Simulation summary

crystal; case; theory; remark; minimum Al–N bond length [Å]; largest bond length d(Al–N) [Å]; Al–Br bond length to the adsorbate [Å]
AlN(0001) surface with three F atoms per four surface Al atoms; "surface Al atom (bonded to 3 N, and to Br of the adsorbate; 1.8 Å below the adsorbate-free surface's top heavy atom) beside intact adsorbed HBr, coverage 1.00 per nm²"; r2SCAN+rVV10; "the slab has an unscreened polarization field; at best metastable, as a reacted form is lower; a bond of the surface opens"; 1.86; 1.89; 2.46